{"formula": "Cr2Pd9Sb", "sg": "P4/mmm", "xc": "r2SCAN meta-GGA", "magnetic moment [μ_B/atom]": 0.00}
{"formula": "V6BP2", "sg": "P-62m", "xc": "r2SCAN meta-GGA", "CIE 1976 lightness": 80, "CIELAB red-green coordinate a*": 2, "CIELAB b*": 3, "CIELAB chroma": 4}
{"formula": "Cs2KYBr6", "sg": "P21/c", "xc": "r²SCAN+rVV10", "formation enthalpy [eV atom⁻¹]": -2.13}
{"formula": "V2Ni21B6", "sg": "Fm-3m", "xc": "r2SCAN meta-GGA", "magnetization [T]": 0.00, "P(E_F) [%]": 4}
{"formula": "Mg6NiCoO8", "sg": "P4/mmm", "xc": "r²SCAN+U", "bulk elastic modulus [GPa]": 176}
{"formula": "Cs6H3ClF2", "sg": "C2/m", "xc": "r²SCAN+rVV10", "main component V_zz of the EFG tensor at Cl [×10²¹ V/m²]": 0.34, "EFG asymmetry parameter η at the Cl site": 0.10, "magnitude of C_Q(Cl) [MHz]": 0.675, "highest Cl NQR frequency [MHz]": 0.338, "main component V_zz of the EFG tensor at F [×10²¹ V/m²]": -0.124, "EFG asymmetry parameter η at the F site": 0.32}
{"formula": "TlMnTeO6", "sg": "P312", "xc": "r2SCAN meta-GGA", "calculated E_g (with SOC) [eV]": 0.00}
{"formula": "Ca2SnP", "sg": "Cmcm", "xc": "r²SCAN+rVV10", "reflectivity (450 nm) [%]": 46, "reflectivity (550 nm) [%]": 43, "reflectivity (633 nm) [%]": 41, "reflectivity (650 nm) [%]": 43}
{"formula": "C24H14F12N4O8Rh2", "sg": "P-1", "xc": "r²SCAN+rVV10", "mass density [g/cc]": 2.10}
{"formula": "Ba2CoIrGa6", "sg": "R-3m", "xc": "r2SCAN meta-GGA", "remark": "metallic, and in good metals electrons carry most of the heat", "bulk-to-shear modulus ratio": 2.37, "longitudinal wave velocity [km s⁻¹]": 4.15, "shear wave velocity [km s⁻¹]": 2.16, "mean sound velocity v_m [km s⁻¹]": 2.41, "Debye temperature [K]": 259, "minimum phonon thermal conductivity [W/m-K]": 0.61}
{"formula": "La2Pt2Bi", "sg": "P4/mbm", "xc": "r²SCAN+rVV10", "d_NN(Pt–Pt) [Å]": 2.82, "NN La–Pt separation [Å]": 3.00, "NN Pt–Bi separation [Å]": 3.20}
{"formula": "MnCoRhZn", "sg": "F-43m", "xc": "r2SCAN meta-GGA", "Mn 3d partial density of states at the Fermi level per eV per Mn atom": 0.29, "Co 3d partial density of states at the Fermi level per eV per Co atom": 0.47, "Rh 4d partial density of states at the Fermi level per eV per Rh atom": 0.28, "Zn 3d partial density of states at the Fermi level per eV per Zn atom": 0.013}
{"formula": "Rb2AgU2S6", "sg": "C2/m", "xc": "r²SCAN+rVV10", "formation enthalpy [eV atom⁻¹]": -1.47}
{"formula": "SmZn2", "sg": "Imma", "xc": "r2SCAN meta-GGA", "imaginary part of the interband dielectric function at 0.5 eV": 49, "imaginary part of the interband dielectric function at 0.75 eV": 46, "imaginary part of the interband dielectric function at 1 eV": 38, "imaginary part of the interband dielectric function at 1.25 eV": 31, "imaginary part of the interband dielectric function at 1.5 eV": 20, "imaginary part of the interband dielectric function at 2 eV": 16}
{"formula": "La6CoZn2", "sg": "P-62m", "xc": "r2SCAN meta-GGA", "imaginary part of the interband dielectric function at 3 eV": 9.2, "imaginary part of the interband dielectric function at 5 eV": 5.3}
{"formula": "LiVSi2O6", "sg": "C2/c", "xc": "r²SCAN+U", "C46 [GPa]": -13.4}
{"formula": "RbCeGeS4", "sg": "P2_1/m", "xc": "r²SCAN+rVV10", "average Bader volume per Rb atom [Å3]": 28.0, "average Bader volume per Ce atom [Å3]": 20.4, "average Bader volume per Ge atom [Å3]": 12.1, "average Bader volume per S atom [Å3]": 31.6}
{"formula": "GeSbTe3", "sg": "P2_1/m", "xc": "r²SCAN+rVV10", "C11 [GPa]": 59.1, "C12 [GPa]": 36.5, "C13 [GPa]": 19.8, "C22 [GPa]": 61.3, "C23 [GPa]": 21.2, "C33 [GPa]": 38.9}
{"formula": "La3Ir4Ge4", "sg": "Immm", "xc": "r2SCAN meta-GGA", "CIE 1976 lightness": 73, "CIELAB red-green coordinate a*": 2, "CIELAB b*": 1, "CIELAB chroma": 2}
{"formula": "KZr(HPO4)(PO4)", "sg": "P2/c", "xc": "r2SCAN meta-GGA", "potassium 3p occupation number per atom": 6.0, "VBM-referenced center of mass of the occupied K 3p partial DOS [eV]": -10.91, "zirconium 4d occupation number per atom": 1.7, "VBM-referenced center of mass of the occupied Zr 4d partial DOS [eV]": -3.95, "hydrogen 1s occupation number per atom": 0.4, "VBM-referenced center of mass of the occupied H 1s partial DOS [eV]": -7.45}
{"formula": "Sc5Au2In4", "sg": "Pbam", "xc": "r2SCAN meta-GGA", "intraband plasma frequency [eV]": 2.73, "RMS Fermi velocity [×10⁵ m/s]": 3.36, "ρ_0λ product [×10⁻¹⁶ Ω m²]": 26.0, "ħω_p,min [eV]": 1.39, "maximum plasma energy ħω_p [eV]": 3.82, "product of resistivity and electron mean free path along the most favourable axis [×10⁻¹⁶ Ω m²]": 15.6}
{"formula": "ScIrCuSn", "sg": "F-43m", "xc": "r2SCAN meta-GGA", "reflectivity (450 nm) [%]": 46, "reflectivity (550 nm) [%]": 44, "reflectivity (633 nm) [%]": 45, "reflectivity (650 nm) [%]": 49}
{"formula": "Ca4Pt3Au", "sg": "P4/mmm", "xc": "r2SCAN meta-GGA", "imaginary part of the interband dielectric function at 0.5 eV": 19, "imaginary part of the interband dielectric function at 0.75 eV": 20, "imaginary part of the interband dielectric function at 1 eV": 35, "imaginary part of the interband dielectric function at 1.25 eV": 39, "imaginary part of the interband dielectric function at 1.5 eV": 32, "imaginary part of the interband dielectric function at 2 eV": 15}
{"formula": "PuB6", "sg": "Pm-3m", "xc": "r2SCAN meta-GGA", "intraband plasma frequency [eV]": 1.24, "RMS Fermi velocity [×10⁵ m/s]": 1.12, "ρ_0λ product [×10⁻¹⁶ Ω m²]": 46.5}
{"formula": "ErCu4Al8", "sg": "I4/mmm", "xc": "r2SCAN meta-GGA", "remark": "metallic, and in good metals electrons carry most of the heat", "bulk-to-shear modulus ratio": 1.58, "longitudinal wave velocity [km s⁻¹]": 6.23, "shear wave velocity [km s⁻¹]": 3.65, "mean sound velocity v_m [km s⁻¹]": 4.04, "Debye temperature [K]": 490, "minimum phonon thermal conductivity [W/m-K]": 1.2}
{"formula": "TaPd5Zn4", "sg": "P4/mmm", "xc": "r2SCAN meta-GGA", "C11 [GPa]": 275, "C12 [GPa]": 103, "C13 [GPa]": 148, "C33 [GPa]": 206, "C44 [GPa]": 94.2, "C66 [GPa]": 52.1}
{"formula": "AmI3O9", "sg": "P2_1/c", "xc": "r2SCAN meta-GGA", "magnetization [T]": 0.35}
{"formula": "Ca4PS2Br", "sg": "P2/m", "xc": "r2SCAN meta-GGA", "ΔE(VB1–VB2) [eV]": 0.34}
{"formula": "YAg2In", "sg": "P63/mmc", "xc": "r2SCAN meta-GGA", "mean ε2 over 800–2500 nm (interband only, no Drude term)": 25}
{"formula": "Tl2SrVCl6", "sg": "R-3", "xc": "r²SCAN+U+rVV10", "mean net atomic charge of Tl from Bader analysis [e]": 0.77, "mean net atomic charge of Sr from Bader analysis [e]": 1.62, "mean net atomic charge of V from Bader analysis [e]": 1.46, "mean net atomic charge of Cl from Bader analysis [e]": -0.77}
{"formula": "NaTlPuBr6", "sg": "P-31c", "xc": "r²SCAN+U", "mean net atomic charge of Na from Bader analysis [e]": 0.88, "mean net atomic charge of Tl from Bader analysis [e]": 0.75, "mean net atomic charge of Pu from Bader analysis [e]": 2.12, "mean net atomic charge of Br from Bader analysis [e]": -0.62}
{"formula": "Y4Ni3Pt", "sg": "Pm", "xc": "r2SCAN meta-GGA", "bulk elastic modulus [GPa]": 87}